DFT results

Compound  Space group  Functional  MAE density [MJ/m³]  E_MCA [meV per magnetic atom]
trigonal Ag2YGdO4  P-3m1  r²SCAN + SOC  0.19  0.16
hexagonal Co2Fe3Y  P6/mmm  r²SCAN + SOC  -0.87  -0.095